Calculated properties

| crystal | symmetry | system | method | remark | result |
|---|---|---|---|---|---|
| α-Al2O3 | R-3c | Hf on Al's site next to N on O's site, charge +1, spin 1/2, about C1 symmetry, nucleus: O with 4 Al at 1.87 to 2.01 Å, 2.73 Å from the atom with the most spin | DFT-HSE06 | - | Fermi contact hyperfine coupling a_iso of ¹⁷O -4.22 MHz; anisotropic part b of the ¹⁷O hyperfine interaction (A∥ = a_iso + 2b) -3.40 MHz; ¹⁷O C_Q 2.30 MHz; η 0.44; site spin magnetisation (Voronoi-cell integration) 0.018 electrons; PAW-sphere s spin population of the atom 0.001 electrons |
| ferroelectric orthorhombic HfO2 | - | vacant O site complexed with Sr at the Hf position, charge +1, spin 1/2, on the O site with 3 Hf at a mean 2.10 Å, about C1 symmetry, nucleus: O with 3 Hf at 2.10 to 2.19 Å and 1 O at 2.19 Å, 2.19 Å from the atom with the most spin | r2SCAN on HSE06 geometries | this charge is never the stable one; the electron may be partly the host's own; in a test radical the isotropic part was over 25% off the all-electron value | Fermi contact hyperfine coupling a_iso of ¹⁷O -80.9 MHz; anisotropic part b of the ¹⁷O hyperfine interaction (A∥ = a_iso + 2b) -70.5 MHz |